Computed values

Formula; Symmetry; System; Functional; Remark; Result
gas-phase silylation Ru(acac)2(CO)2 + SiH4 → Ru(SiH3)(acac)(CO)2 + Hacac; -; Hacac: acetylacetone (enol), acac: acetylacetonate; r²SCAN-D4//ωB97X-D3(BJ); "not checked against measurements; part of the path wasn't followed, so the barrier may be higher"; 298 K activation enthalpy for the singlet channel measured from the separated-reactant asymptote 80.4 kJ mol⁻¹
amorphous HfO2 surface with an OH density of 6.7 nm⁻²; -; "HfI4 adsorbed on a full inhibitor layer of butanethiol (bound by BuSH + OH* → C4H9S* + H2O; 3.3 per nm²), less one molecule per cell,, 1.19 nm² surface unit cell, gas-phase pressure of 10 Pa"; transition-state theory on r²SCAN+rVV10; "not checked against measurements; one patch of a glass that a learned potential made; with estimated vibrations"; lg θeq for molecular adsorption at 250 °C, with no reactions considered -0.1
Al(CH3)3Br_ads on molybdenum (110); -; -; rev-vdW-DF2; "an adsorbate has partly split; a pose with a barely broken bond is lower; some starts fell apart, so it may be short-lived"; "Bader net charge Q_ads -0.60 e; adsorption-induced work function change at a coverage of one adsorbate per 1.12 nm² -0.34 eV; highest harmonic vibrational frequency of the adsorbate 3010 cm^-1"
bare (100) face of TiN; -; "reaction [C4H9O3P]H* + Hf(NMe2)4 → [C4H9O3P]Hf(NMe2)3* + HNMe2 (Hf(NMe2)4 = tetrakis(dimethylamido)hafnium) at a full inhibitor layer of butylphosphonic acid (bound by BuPO3H2 → PC4H10O3* + ½ H2; 5.6 per nm²), less one molecule per cell,, 1.78 nm² surface unit cell, gas-phase pressure of 10 Pa"; transition-state theory on rev-vdW-DF2//r²SCAN+rVV10; "not checked against measurements; an unconfirmed saddle; with estimated vibrations"; "kB T² d ln k/dT for the reaction from the adsorbed state at 250 °C 1.90 eV; log10(k/s⁻¹) from the adsorbed state at 250 °C -10.5; log10 of the rate constant of the reverse reaction in s⁻¹ at 250 °C 12.9; log10 of the reactive uptake coefficient at 250 °C -25.8"
W (110), bare; -; "reaction BuNH2 → C4H10N* + H* (by C-H scission; BuNH2 = butylamine), 1.13 nm² surface unit cell, gas-phase pressure of 10 Pa"; transition-state theory on optB88-vdW//r²SCAN+rVV10; "r2SCAN+rVV10 missed its lab check on sticking probabilities; assumes that the H is carried off"; "log10 of the site-normalised net rate (s⁻¹) at 150 °C, parallel reactions not considered 4.5; log10 of the site-normalised net rate (s⁻¹) at 250 °C, parallel reactions not considered 4.4; log10 of the site-normalised net rate (s⁻¹) at 350 °C, parallel reactions not considered 4.4; log10 of the site-normalised net rate (s⁻¹) at 450 °C, parallel reactions not considered 4.3"
non-crystalline InGaZnO4 formed by cooling at 270 kelvin per picosecond; -; "O atom (bonded to 2 In and 2 Zn; 2.95 Å from the defect) at an O vacancy (charge 0; the missing O was bonded to 2 In and 1 Ga; nearest metals Ga at 1.1 Å, In at 2.0 Å, In at 3.0 Å, Zn at 3.2 Å and In at 3.6 Å)"; r2SCAN; "such values missed their lab check; a learned potential made the glass; includes a lasting rearrangement of the glass"; "nuclear quadrupole coupling constant C_Q of ¹⁷O 2.10 MHz; asymmetry parameter η of the electric field gradient tensor 0.86"
α-Al2O3; R-3c; Zn on Al's site; HSE06; -; "nearest-neighbor Zn-O distance (charge state +1) 1.92 angstrom; off-centre displacement of the Zn atom at charge +1 0.03 angstrom; nearest-neighbor Zn-O distance (charge state 0) 1.93 angstrom; off-centre displacement of the Zn atom at charge 0 0.06 angstrom"
w-Al0.67Sc0.33N:Y with Y at 8.33% of cation sites; -; (0001) film, -2% biaxial strain, one Al28Sc16Y4N48 SQS, single-domain; r²SCAN+rVV10; not checked against measurements; "elastic constant C11 287 GPa; elastic constant C12 157 GPa; elastic constant C13 132 GPa; elastic constant C33 238 GPa; elastic constant C44 80 GPa"
amorphous SiO2 surface with an OH density of 4.1 nm⁻²; -; "etch step (*O)SiF3 + H2O(g) → *OH + SiF3(OH)(g) (H2O breaking the last Si-O back bond; once the site has reacted with 2 HF), initial first coordination shell of one Si: F at 1.56, 1.57, 1.57 Å and O at 1.60 Å, in-plane cell area 1.45 nm²"; transition-state theory on rev-vdW-DF2//r²SCAN+rVV10; "r2SCAN+rVV10 missed its lab check on barriers; one patch of a glass that a learned potential made; one site of one small amorphous model; the surface is metastable, as it has a lower form"; "log10 of the rate per empty site in s⁻¹ for gas-phase reactant at 1 Torr crossing the barrier at 25 °C -8.0; log10 of the rate per empty site in s⁻¹ for gas-phase reactant at 1 Torr crossing the barrier at 250 °C -4.2; log10 of the rate per empty site in s⁻¹ for gas-phase reactant at 1 Torr crossing the barrier at 600 °C -2.0; log10(k/s⁻¹) from the adsorbed state at 25 °C -2.9; log10(k/s⁻¹) from the adsorbed state at 250 °C 3.8; log10(k/s⁻¹) from the adsorbed state at 600 °C 7.4"
hydroxylated bixbyite In2O3(111) surface with 3.4 bridging OH/nm²; -; "band of the bend of OH bonded to three In (the higher in wavenumber of 2 such; one mode per cell) at the reacting site before the step O-H* + MoO2Cl2 → O-MoO2Cl* + HCl, cell covering 1.8 square nanometres"; PBEsol; not checked against measurements; surface-normal component of the infrared intensity per cell 1.0 km/mol
first intermediate in the aqueous cleavage of the Si-O bond of Si(OH)2(O⁻)-OSiH3 (a cluster model of SiO2 in an alkali) by acid hydrolysis with H3O⁺; -; "3 further explicit waters, etchant at 1 mol/L, associative path; at this point: adduct"; B3LYP-D4/C-PCM; -; length of the Si–O bond to the leaving group 1.696 angstrom
Si0.5Ge0.5(100)-(2×1):H with one H per dimer atom; -; "O atom (in C3H7O2; bonded to H and C) of reacted EtCOOH (turned into C3H7O2 (with H from the slab, on Si)), coverage = 0.82/nm2"; PBEsol ΔSCF on r²SCAN+rVV10 geometries; "one random arrangement of the alloy; other products may be lower"; O 1s XPS binding energy referred to the vacuum level of the surface before adsorption and calibrated to a single measured peak 537.58 eV
Al(N(CH3)2)2 adsorbed on a (100)-oriented, aluminum-terminated RuAl substrate; -; -; rev-vdW-DF2; -; "Bader net charge Q_ads -0.59 e; adsorption-induced work function change at a coverage of one adsorbate per 1.07 nm² -0.54 eV; highest harmonic vibrational frequency of the adsorbate 3000 cm^-1"
zb-AlN:In with In on 50% of cation sites; -; σ = 0, single SQS configuration, Al24In24N48; r²SCAN+rVV10; -; volume/cation 25.41 Å³
CoSi2; Fm-3m, no. 225; indium incorporated on the cobalt sublattice; RPBE; not checked against measurements; "formation energy above that of the most favorable In site, at the Co-rich extreme where the formation energy of a native defect falls to zero 1.57 eV; formation energy above that of the most favorable In site, at the Si-rich extreme where the formation energy of a native defect falls to zero 0.21 eV; defect formation energy relative to the lowest-energy In site, with chemical potentials halfway between their extremes 0.89 eV"
Si; Fd-3m, no. 227; ordered alloy with Se substituting for 1 of 16 Si atoms, Si15Se (F-43m), uncharged cell, stretched in the [111] direction with all other strains free to relax; r2SCAN; -; "transverse strain along [1-10] at 1% tensile strain -0.3 %; transverse strain along [1-10] at 2.5% tensile strain -0.7 %; transverse strain along [1-10] at 3.1% tensile strain -0.8 %; transverse strain along [1-10] at 3.8% tensile strain -0.9 %; transverse strain along [1-10] at 4.1% tensile strain -1.0 %"
the aqueous cleavage of the Si-O bond of Si(OSiH3)(CH3)2-OSiH3 (a cluster model of a low-k organosilicate) by acid hydrolysis with H3O⁺; -; 3 further explicit waters, etchant at 1 mol/L, associative path; ωB97M-V/SMD//B3LYP-D4; "this method missed its lab check; probably too high, as the hydronium must stay beside the bond"; "ΔG‡(25 °C, largest rise from reactants or any earlier minimum) 87.3 kJ mol⁻¹; log10 of the per-bond transition state theory rate in s⁻¹ at 25 °C in 1 M etchant -2.5; base-10 logarithm of the second-order rate constant per bond in L/(mol·s) from the Eyring equation at 25 °C and infinite dilution -2.5"
the gas-phase ion-pair formation e⁻ + MoCp(allyl)(CO) → MoCp(CO)⁺ + allyl⁻ + e⁻; -; -; r²SCAN-D4//ωB97X-D3(BJ); "not checked against measurements; a ground state's spin is unsure"; thermochemical threshold at 0 K 9.35 eV
rutile SnO2; P42/mnm, no. 136; nitrogen incorporated on the oxygen sublattice, charge 0, spin 1/2, about C2v symmetry, nucleus: O with 3 Sn at 2.06 to 2.07 Å, 2.93 Å from the atom with the most spin, mean of 4 alike, the higher in isotropic coupling's size of 2 such; HSE06; -; "a_iso(¹⁷O) -2.64 MHz; b(¹⁷O) in A∥ = a + 2b -2.41 MHz; ¹⁷O quadrupole coupling constant 6.50 MHz; ηQ 0.08; spin density integrated over the atom's Voronoi cell 0.012 electrons; local p-channel spin population (PAW-sphere projection) 0.010 electrons"
free-standing monolayer MoS2 (2H) under 4% biaxial tension; -; -; r²SCAN+rVV10; such values missed their lab check; valence-band-maximum energy with respect to the vacuum level -5.90 eV
TiSi; Pnma, no. 62; (111) surface plane, outer planes as cut: Ti/Si/Si/Ti at depths of 0.0/0.6/1.0/1.6 Å, axes: 6.5 × 3.6 × 5.0 Å; r²SCAN+rVV10//rev-vdW-DF2; not checked against measurements; work function Φ 3.54 eV
solid Fe(C5Me5)2; -; molecular crystal, space group Cmce, 2 formula units per primitive cell; r²SCAN+rVV10//rev-vdW-DF2; "the same calculation in rev-vdW-DF2 missed its lab check on differences between like compounds; melting and decomposition are ignored"; "decimal logarithm of the saturated vapour pressure in Pa at 25 °C -4.9; decimal logarithm of the saturated vapour pressure in Pa at 125 °C 0.2; decimal logarithm of the saturated vapour pressure in Pa at 175 °C 1.8; decimal logarithm of the saturated vapour pressure in Pa at 225 °C 3.1; sublimation temperature at 1 Torr vapor pressure 459 K"
Ge(100)-(2×1)-H phase with all dimers doubly occupied as H–Ge–Ge–H; -; "band of the antisymmetric N-C stretch of CH3 bonded to N (mixed with the skeletal bend at Hf bonded to Ge and three N; rock of CH3 bonded to N; 3 modes per cell) at the reacting site after the step Ge-H* + Hf(NMe2)4 → Ge-Hf(NMe2)3* + HNMe2, cell covering 1.3 square nanometres"; r²SCAN+rVV10; the product may have lower forms; "avg. bond length (stretching bonds) 1.448 angstrom; k∥ (Cartesian, interatomic, along the bond) 20.6 eV/Å²; share of the assigned vibration in the band 57 %"
Pca2₁ HfO2 with an uncompensated oxygen-vacancy concentration of 3.12% of the O sublattice; -; single-domain (001)-oriented film, +2% biaxial strain, Hf32O62 supercell, axis 1 along the long axis, axis 3 along the polarization referenced to fluorite; LDA; not checked against measurements; "e33 -2.30 C/m2; e31 -1.94 C/m2; e32 -1.52 C/m2; e15 -0.35 C/m2; e24 0.57 C/m2"